gaseous Cu(acac)(NH3), name: (acetylacetonato)(ammine)copper by ωB97M-V//ωB97X-D3(BJ) => Cu 3d contribution to the orbital from which the electron is removed in vertical ionisation 54 %, O 2p contribution to the orbital from which the electron is removed in vertical ionisation 28 %, Cu 4s contribution to the orbital from which the electron is removed in vertical ionisation 7 %, C 2p contribution to the orbital from which the electron is removed in vertical ionisation 5 %, r.m.s. radius of the orbital that loses an electron on vertical ionisation 1.6 Å